Relaxed structures from a DFT study of the reaction SiHCl3* → SiCl3* + H* on Si-terminated CoSi2(111) precovered with 6.3 CH2CHCH2 per nm²

They can include metastable forms and reference structures, such as a clean host or a free molecule. Learned potentials proposed many of the starting structures, and made any amorphous part.

A slab (C21Co36H35Si72), relaxed in rev-vdW-DF2 with the first 54 atoms held:
164
Lattice="11.3475 0 0 -5.6737 9.8272 0 0 0 30" pbc="T T F"
Si 0 2.184 6
Si 3.783 2.184 6
Si 7.565 2.184 6
Si -1.891 5.46 6
Si 1.891 5.46 6
Si 5.674 5.46 6
Si -3.782 8.735 6
Si 0 8.735 6
Si 3.783 8.735 6
Co 1.891 1.092 6.772
Co 5.674 1.092 6.772
Co 9.456 1.092 6.772
Co 0 4.368 6.772
Co 3.783 4.368 6.772
Co 7.565 4.368 6.772
Co -1.891 7.643 6.772
Co 1.891 7.643 6.772
Co 5.674 7.643 6.772
Si 0 0 7.544
Si 3.783 0 7.544
Si 7.565 0 7.544
Si -1.891 3.276 7.544
Si 1.891 3.276 7.544
Si 5.674 3.276 7.544
Si -3.783 6.552 7.544
Si 0 6.552 7.544
Si 3.783 6.552 7.544
Si 1.891 1.092 9.088
Si 5.674 1.092 9.088
Si 9.456 1.092 9.088
Si 0 4.368 9.088
Si 3.783 4.368 9.088
Si 7.565 4.368 9.088
Si -1.891 7.643 9.088
Si 1.891 7.643 9.088
Si 5.674 7.643 9.088
Co 0 0 9.861
Co 3.783 0 9.861
Co 7.565 0 9.861
Co -1.891 3.276 9.861
Co 1.891 3.276 9.861
Co 5.674 3.276 9.861
Co -3.783 6.552 9.861
Co 0 6.552 9.861
Co 3.783 6.552 9.861
Si 0 2.184 10.633
Si 3.783 2.184 10.633
Si 7.565 2.184 10.633
Si -1.891 5.46 10.633
Si 1.891 5.46 10.633
Si 5.674 5.46 10.633
Si -3.782 8.735 10.633
Si 0 8.735 10.633
Si 3.783 8.735 10.633
Si 5.673 3.249 12.142
Si 1.898 3.255 12.145
Si 9.452 3.26 12.135
Si -0.009 6.543 12.141
Si 3.777 6.536 12.137
Si 7.558 6.53 12.136
Si -1.89 9.8 12.136
Si 1.88 9.803 12.142
Si 5.663 9.806 12.132
Co 3.792 2.142 13.037
Co -0.016 2.164 13.004
Co 7.549 2.152 13.016
Co -1.913 5.434 13.025
Co 1.872 5.446 13.014
Co 5.655 5.435 13.005
Co -3.808 8.707 13.011
Co -0.027 8.716 13.048
Co 3.758 8.711 13.014
Si 1.882 1.069 13.515
Si 9.453 1.078 13.529
Si -0.008 4.362 13.54
Si 3.778 4.352 13.526
Si 7.556 4.35 13.543
Si 5.659 7.628 13.543
Si 5.708 1.066 13.603
Si -1.905 7.624 13.551
Si 1.883 7.641 13.555
Si 4.549 2.544 15.244
Si 0.712 2.596 15.241
Si 8.277 2.566 15.306
Si -1.191 5.855 15.311
Si 2.628 5.903 15.267
Si 6.381 5.885 15.273
Si -3.112 9.108 15.265
Si 0.72 9.107 15.332
Si 4.514 9.16 15.291
Co 2.624 1.513 15.582
Co 10.212 1.515 15.581
Co 4.516 4.746 15.598
Co 0.752 4.803 15.63
Co 8.277 4.766 15.625
Co -1.182 8.053 15.64
Co 2.649 8.068 15.635
Co 6.371 8.054 15.629
Co 6.431 1.457 15.866
Si 2.62 3.677 16.391
Si 4.391 0.352 16.555
Si -1.137 3.677 16.59
Si 6.403 3.743 16.58
Si 0.788 0.433 16.652
Si 8.392 0.387 16.679
Si 4.518 6.946 16.663
Si -3.061 6.954 16.653
Si 0.69 6.962 16.651
C 6.051 1.586 17.964
C 4.7 1.001 18.288
C 6.298 3.034 18.342
H 6.804 0.943 18.406
C 8.949 0.534 18.547
H 9.467 1.502 18.54
H 3.963 1.777 18.503
C -1.136 3.983 18.476
H -1.38 5.062 18.461
H 3.763 5.574 18.501
C 4.519 6.382 18.532
H 4.053 9.581 18.535
C 0.715 0.494 18.587
C 0.996 7.132 18.556
C -3.273 7.162 18.558
H -4.21 7.745 18.597
H 1.541 8.087 18.576
H -0.039 1.282 18.735
H 5.489 5.884 18.678
H 1.734 6.33 18.741
H 1.043 4.028 18.789
H 7.269 3.128 18.852
H 7.412 5.103 18.935
H -2.483 7.828 18.935
H -5.405 9.38 18.941
H -2.007 3.51 18.953
H 5.515 3.466 18.987
H 4.716 0.268 19.103
H 2.275 1.865 19.249
C 0.096 3.785 19.29
C 7.907 5.952 19.414
C 1.854 0.876 19.452
C -0.026 7.1 19.637
C 4.22 7.308 19.656
H 3.218 7.732 19.658
C 8.201 0.405 19.827
H -0.556 6.159 19.787
H 2.072 9.264 20.04
C 2.309 0.188 20.505
C -0.284 8.09 20.501
H 0.213 9.059 20.462
C 0.124 3.409 20.573
H 8.566 2.328 20.669
C -3.093 5.821 20.699
C 5.032 7.623 20.672
C 8.113 1.341 20.782
H 6.033 7.201 20.763
H -3.784 9.047 20.784
H 3.112 0.581 21.132
H -0.785 3.158 21.123
H 1.064 3.322 21.118
H 8.045 4.899 21.246
H -2.603 6.621 21.256
H -1.014 7.962 21.301
H 4.702 8.312 21.452
H 7.579 1.149 21.714
